First-principles data

| compound | space group | system | method | result |
|---|---|---|---|---|
| titanium monoarsenide | Fm-3m, cubic | - | r2SCAN | volume per atom 17.4 Å³/atom |
| O54TiZr26 | Fm-3m, cubic | - | r2SCAN | magnetic moment per atom 0.00 μB per atom |
| HfMgN2 | I41/amd, tetragonal | start: r²SCAN | GW (G0W0 from r2SCAN) | computed band gap Eg 1.93 eV |
| ordered Cu2Te2.5Se0.5 | Pmmn, orthorhombic | (201)-oriented surface | r2SCAN | work function 5.11 eV |
| Fe8N | I4/mmm, tetragonal | (101)-oriented surface | r2SCAN | surface energy per unit area 2.41 J/m^2 |
| KPbIO6 | P312 | - | HSE06 | computed band gap Eg 3.09 eV |
| CuNiS2 | R3m, rhombohedral | - | PBEsol | magnetic moment per atom 0.00 μB per atom |
| C5MoZr4 | R-3m, rhombohedral | - | PBEsol | elastic shear modulus 178 GPa; Young's modulus 434 GPa |